Simulation summary

Al4 As4 In1 P1 in R3m, point defect Ge_As (site 3 of 4), 1 in 16
functional: LDA
remark: doubtful: it includes the strain energy of another functional's geometry
substitution energy E_sub: 1.60 eV

Al1 Cr4 V1 in F-43m, point defect Fe_Cr, 1 in 16
functional: vdW-DF-cx
remark: doubtful: it includes the strain energy of another functional's geometry
substitution energy E_sub: -0.27 eV

W5MoN6 in P3m1, Ta substituting for W (site 5 of 5), 1 in 20
functional: r2SCAN+SOC
remark: doubtful: it includes the strain energy of another functional's geometry
substitution energy E_sub: -1.23 eV

Bi3 Pt2 Te1 in P-3, point defect Pb_Pt (next to 6 Bi), 1 in 12
functional: PET-MAD-S 1.6 (machine-learned potential)
substitution energy E_sub: 1.71 eV

La2Pd2O5 in P42/m, In substituting for Pd, 1 in 8
functional: PBEsol
substitution energy E_sub: -0.04 eV

Cd4 Hg1 S4 Se1 in P1, point defect As_S (site 4 of 4), 1 in 16
functional: LDA
remark: doubtful: it includes the strain energy of another functional's geometry
substitution energy E_sub: 1.89 eV

IrRhNi2Al4 in P4/mmm, Cu substituting for Ni, 1 in 8
functional: PET-OMat-S (machine-learned potential)
substitution energy E_sub: 0.86 eV

B4 Ta3 in Immm, point defect Mo_Ta (12-fold site), 1 in 15
functional: rev-vdW-DF2
remark: doubtful: it includes the strain energy of another functional's geometry
substitution energy E_sub: 1.26 eV

D019 WCo3, point defect Al_Co, 1 in 18
functional: PBEsol
substitution energy E_sub: -0.02 eV

Br6 In1 K1 Sr2 in R3, point defect Te_Br (site 1 of 2), 1 in 18
functional: PBEsol
substitution energy E_sub: 2.52 eV

Mg4YCu in Cmmm, Al substituting for Mg (site 6 of 6), 1 in 32
functional: r2SCAN+rVV10
remark: doubtful: it includes the strain energy of another functional's geometry
substitution energy E_sub: -0.12 eV

kesterite Cu2ZnSnSe4 in I-4, point defect Zr_Cu (site 2 of 2), 1 in 10
functional: r2SCAN+D3(BJ)
remark: doubtful
substitution energy E_sub: -0.33 eV